Crystal; System; Theory; Remark; Result
bare W(110); "reaction [C2H6N]* + MoO2Br2 → Br* + [C2H6N]MoO2Br* at a full inhibitor layer of bis(dimethylamino)dimethylsilane (bound by SiMe2(NMe2)2 → SiC4H12N* + C2H6N*; 1.3 per nm²), 1.48 nm² cell, gas at 10 Pa"; transition-state theory on rev-vdW-DF2//r2SCAN+rVV10; "not checked against measurements; with estimated vibrations"; "log10 of the net rate per site in s⁻¹ at 250 °C, for this reaction in the absence of competing ones 4.1; log10 of the net rate per site in s⁻¹ at 400 °C, for this reaction in the absence of competing ones 4.1; log10 of the net rate per site in s⁻¹ at 550 °C, for this reaction in the absence of competing ones 4.0"
bare TiN(100); "reaction Mo(CO)6 → Mo(CO)5* + CO* at a full inhibitor layer of methanethiol (bound by MeSH → CH3S* + ½ H2; 6.2 per nm²), 1.78 nm² cell, gas at 10 Pa"; transition-state theory on r2SCAN+rVV10; "not checked against measurements; from a constrained structure, not a true saddle; the final products' energy is unknown; with estimated vibrations"; "log10 of the net rate per site in s⁻¹ at 150 °C, for this reaction in the absence of competing ones -34.5; log10 of the net rate per site in s⁻¹ at 250 °C, for this reaction in the absence of competing ones -28.3; log10 of the net rate per site in s⁻¹ at 350 °C, for this reaction in the absence of competing ones -24.1"
amorphous HfO2 with 6.7 OH per nm²; "reaction O-[C3H9Si]* + GaCl3 → O-GaCl2* + [C3H9Si]Cl at a full inhibitor layer of (dimethylamino)trimethylsilane (bound by SiMe3(NMe2) + H* → SiC3H9* + C2H7N; 2.5 per nm²), 1.19 nm² cell, gas at 10 Pa"; transition-state theory on r2SCAN+rVV10; "not checked against measurements; one patch of a glass that a learned potential made; with estimated vibrations"; "log10 of the net rate per site in s⁻¹ at 150 °C, for this reaction in the absence of competing ones -10.4; log10 of the net rate per site in s⁻¹ at 250 °C, for this reaction in the absence of competing ones -5.9; log10 of the net rate per site in s⁻¹ at 350 °C, for this reaction in the absence of competing ones -2.9"
non-crystalline SiO₂ with 4.1 surface OH groups per square nanometer; "reaction O-H* + Ru(EtCp)2 → O-Ru(EtCp)* + EtCpH (Ru(EtCp)2 = bis(ethylcyclopentadienyl)ruthenium) at a full inhibitor layer of (dimethylamino)dimethyl(3,3,3-trifluoropropyl)silane (bound by SiMe2(C2H4CF3)(NMe2) + H* → SiC5H10F3* + C2H7N; 2.1 per nm²), less one molecule per cell,, lateral cell area 1.45 nm², under 10 Pa of gas"; transition-state theory on HSE06-D3(BJ)//r2SCAN+rVV10; "not checked against measurements; from a constrained structure, not a true saddle; one patch of a glass that a learned potential made; the slab has a lower form; with estimated vibrations"; "log10 of the net rate per site in s⁻¹ at 150 °C, for this reaction in the absence of competing ones -23.4; log10 of the net rate per site in s⁻¹ at 250 °C, for this reaction in the absence of competing ones -19.6; log10 of the net rate per site in s⁻¹ at 350 °C, for this reaction in the absence of competing ones -16.9"